CaCuN (P42/mmc), (100) surface / r2SCAN / surface energy per unit area 1.41 J m-2
cubic Hf₄Ge₃ (No. 220), (1 0 0) face / r2SCAN / surface energy per unit area 1.86 J m-2
monoclinic ordered Hf₀.₅Ti₀.₅Se₁.₅S₀.₅ (No. 6), (0 0 1) face / r2SCAN / surface energy per unit area 0.04 J m-2
Ho3CuSiSe7 (P63), (10-11) surface / r2SCAN / surface energy per unit area 0.61 J m-2
orthorhombic BaSr₂Al₂N₄ (No. 52), (1 1 1) face / r2SCAN / surface energy per unit area 1.00 J m-2
hexagonal Ca₃PbO (No. 194), (202̄1) face / r2SCAN (remark: perhaps lowered by a distortion) / surface energy per unit area 0.88 J m-2
tetragonal BaAg₂O₂ (No. 141), (2 1 1) face / r²SCAN+rVV10 (remark: perhaps lowered by a distortion) / surface energy per unit area 0.93 J m-2
cubic RaNbO₃ (No. 221), (3 1 0) face / r²SCAN+rVV10 / surface energy per unit area 1.57 J m-2
tetragonal Sc₂CoGa (No. 123), (1 1 0) face / r2SCAN / surface energy per unit area 1.61 J m-2
monoclinic LiYbYWO₆ (No. 4), (0 1 1) face / r2SCAN / surface energy per unit area 1.08 J m-2
Li3CuGa2Al2Ge8N16 (P1), (11-1) surface / r2SCAN (remark: may be polar) / surface energy per unit area 1.82 J m-2
rhombohedral Sr₃CaHfO₆ (No. 167), (123̄2) face / r2SCAN / surface energy per unit area 1.16 J m-2
tetragonal Ac₆AgS₄ (No. 139), (0 0 1) face / r²SCAN+rVV10 / surface energy per unit area 0.72 J m-2
monoclinic Al₃SbTe₃ (No. 7), (0 1 0) face / r²SCAN+rVV10 / surface energy per unit area 0.42 J m-2
SrAl2C2 (I4/mmm), (001) surface / r2SCAN / surface energy per unit area 1.01 J m-2
Hg2GeTe4 (I-4), (100) surface / r²SCAN+rVV10 / surface energy per unit area 0.39 J m-2
tetragonal ZnAlReO₃N (No. 115), (2 1 1) face / r2SCAN (remark: may be polar) / surface energy per unit area 1.80 J m-2
monoclinic Na₂LuBiTe₄ (No. 10), (1 0 1̄) face / r²SCAN+rVV10 / surface energy per unit area 0.42 J m-2
tetragonal Be₃GePN₅ (No. 81), (3 1 0) face / r2SCAN (remark: may be polar) / surface energy per unit area 2.66 J m-2
cubic Cu₆SnO₈ (No. 225), (2 1 1) face / r²SCAN+U (remark: may be polar) / surface energy per unit area 1.28 J m-2
orthorhombic LaIn₂ (No. 74), (0 1 1) face / r2SCAN / surface energy per unit area 0.73 J m-2
hexagonal Sn₃Ta₂NbS₆ (No. 173), (0001) face / r²SCAN+rVV10 / surface energy per unit area 0.47 J m-2
Ag2GeTeS2 (Imm2), (100) surface / r²SCAN+rVV10 / surface energy per unit area 0.41 J m-2
monoclinic ordered Ba₂.₅Sr₀.₅MgSi₂O₈ (No. 3), (0 1 0) face / r2SCAN / surface energy per unit area 0.94 J m-2
tetragonal ordered Sn₀.₂₅Ge₀.₇₅ (No. 115), (2 1 0) face / r2SCAN / surface energy per unit area 0.97 J m-2
orthorhombic Mg₂CdTe₃ (No. 36), (0 1 0) face / r²SCAN+rVV10 / surface energy per unit area 0.40 J m-2
trigonal Pb₂TeO₆ (No. 149), (0001) face / r2SCAN (remark: may be polar) / surface energy per unit area 1.08 J m-2
La3Y2Al3O12 (Ia-3d), (100) surface / r2SCAN (remark: may be polar) / surface energy per unit area 1.57 J m-2
LiFeSiO4 (Pnma), (010) surface / r2SCAN (remark: may be polar) / surface energy per unit area 1.15 J m-2
LuHf2Os6 (R-3m), (10-14) surface / r2SCAN / surface energy per unit area 2.72 J m-2
orthorhombic platinum monobismuthide (PtBi) (No. 51), (0 0 1) face / optB86b-vdW / surface energy per unit area 0.58 J m-2
monoclinic TaS₅ (No. 11), (0 0 1) face / r²SCAN+D4 / surface energy per unit area 0.12 J m-2